Calculated properties

A Zn atom (bonded to 5 O; 3.54 Å from the defect) at interstitial H (charge -1; as H on metal; nearest metals Zn at 1.6 Å, Zn at 1.7 Å, Ga at 2.7 Å, Zn at 3.1 Å and In at 3.1 Å) in a-InGaZnO₄ (low density, 5.24 g/cc) was studied in HSE06 on r²SCAN geometries (remark: such values missed their lab check; a learned potential made the glass; usually not the lowest form at this charge), where its ⁶⁷Zn NMR quadrupolar coupling parameter C_Q equals -21.8 MHz.